First-principles data

## Li2AgTcCl8 [C2/m]
r2SCAN meta-GGA results
Vzz(Li): 0.084 ×10²¹ V/m²
asymmetry parameter η of the Li EFG tensor: 0.13
Li quadrupolar coupling magnitude: 0.081 MHz
maximum lithium nuclear quadrupole resonance (NQR) frequency: 0.041 MHz
Vzz(Ag): -5.12 ×10²¹ V/m²
asymmetry parameter η of the Ag EFG tensor: 0.38

## Rb2Tl2Te3 [C2/m]
r²SCAN+rVV10 results
⟨q_Bader⟩(Rb): 0.80 e
⟨q_Bader⟩(Tl): 0.37 e
⟨q_Bader⟩(Te): -0.78 e

## Y2IrPt3Ge4 [P-4m2]
r2SCAN meta-GGA results
⟨q_Bader⟩(Y): 1.82 e
⟨q_Bader⟩(Ir): -0.88 e
⟨q_Bader⟩(Pt): -1.28 e
⟨q_Bader⟩(Ge): 0.27 e

## ordered V3In0.5Ga0.5 [Pm-3]
r2SCAN meta-GGA results
net magnetization: 0.00 Bohr magnetons per atom